Calculated properties

Task: estimate the EAM (force field) result for Fe3Co2Pt4 [C2/m] (remark: without LO-TO splitting).
Answer: maximum zone-center phonon frequency (no LO-TO splitting) 246 1/cm

Task: estimate the DFT-PBEsol result for Ir5CoAl4 [P4/mmm] (remark: without LO-TO splitting).
Answer: maximum zone-center phonon frequency (no LO-TO splitting) 441 1/cm

Task: estimate the SevenNet-0 (machine-learned potential) result for Co2Pd2Ni3 [Imm2, orthorhombic] (remark: without LO-TO splitting).
Answer: maximum zone-center phonon frequency (no LO-TO splitting) 249 1/cm

Task: estimate the DFT-PBEsol result for MgMn2F6 [R-3] (remark: without LO-TO splitting).
Answer: maximum zone-center phonon frequency (no LO-TO splitting) 506 1/cm